Computed values

Task: estimate the LAK on r2SCAN geometries result for a Ga atom (bonded to 5 O; to 6 O without the defect; 2.52 Å from the defect) at interstitial H (charge +1; as a hydroxyl; nearest metals Ga at 2.5 Å, Ga at 2.5 Å, Ga at 2.7 Å, Ga at 2.7 Å and Ga at 2.8 Å) in amorphous mixed oxide of indium, gallium and zinc in the atomic proportions 1:4:1 (remark: such values missed their lab check; a learned potential made the glass).
Answer: ⁷¹Ga NMR quadrupolar coupling parameter C_Q 16.9 MHz

Q: What does RPBE//rev-vdW-DF2 give for CH3CHCH2 adsorbed on the Si-terminated NbSi2(10-12) surface (remark: the same calculation in rev-vdW-DF2 missed its lab check)?
A: The adsorbate binding energy (negative = attractive) is -0.23 eV and the formation energy referenced to gas-phase CH4 and H2 is 2.81 eV.

Task: estimate the scalar-relativistic r2SCAN result for a pair of neutral Zn and Sr atoms in vacuum (lowest electronic state found, positive if the Sr end is positive).
Answer: dipole moment at a separation of 3.25 Å -0.30 D and dipole moment at a separation of 3.5 Å -0.03 D

Q: What does PBEsol on r2SCAN geometries give for substitutional W on the Ni site in amorphous Ni60Nb40 (mean over sites) (remark: not checked against measurements; a learned potential made the glass; only 1 site gave a value; sites were chosen for an easy hop of the host's atom)?
A: The binding energy with an adjacent nickel vacancy, positive when binding is favorable is -0.17 eV and the E_m into a neighbouring V_Ni is 0.06 eV.

Task: estimate the scalar-relativistic PBE0 result for a pair of neutral Be and As atoms in vacuum (lowest electronic state found, relative to the separate atoms) (remark: not checked against measurements).
Answer: pair potential V(r) at r = 0.8 Å 65.05 eV, pair potential V(r) at r = 0.9 Å 42.68 eV, pair potential V(r) at r = 1 Å 28.67 eV, pair potential V(r) at r = 1.1 Å 19.26 eV, pair potential V(r) at r = 1.2 Å 12.68 eV and pair potential V(r) at r = 1.3 Å 8.105 eV

Task: estimate the PBE0-D3(BJ)/SMD//B3LYP-D4 result for the aqueous cleavage of the Al-O bond of Al(OH)2(H2O)-OSi(OH)3 (a cluster model of a silicate of Al) by HO2⁻ (keeping its O-O bond) (3 further explicit waters, etchant at 1 mol/L, a path on which the metal first binds the new group) (remark: this method missed its lab check; the change with temperature is unreliable; the metal has fewer neighbors than in many solids, so may react far more easily than its film; the metal may hold too few waters; ωB97M-V's barriers on metals are below measured ones; forms with a further bridge, which can be much lower, were left out).
Answer: log₁₀(k_TST/s⁻¹) per bond (80 °C, [etchant] = 1 M) 2.6

Q: What does r2SCAN ΔSCF on r2SCAN+rVV10 geometries give for a Cl atom (bonded to Hf, and to Al of the surface; one of 4 alike) of intact adsorbed HfCl4 on clean (10-10) surface of AlN (coverage 1.08 per nm²) (remark: its lab check passed, but had no case like this)?
A: The BE(Cl 2p3/2) relative to E_vac of the surface prior to adsorption (single-line experimental calibration) is 204.49 eV.

Q: What does r2SCAN-D4//ωB97X-D3(BJ) give for the product complex of the gas-phase ligand exchange IrF6 + SiH3N(CH3)2 → Ir(N(CH3)2)F5 + SiH3F (quartet) (remark: not checked against measurements; strong spin-orbit coupling is left out)?
A: The ΔH(298 K) relative to separated reactants is -226.0 kJ mol⁻¹.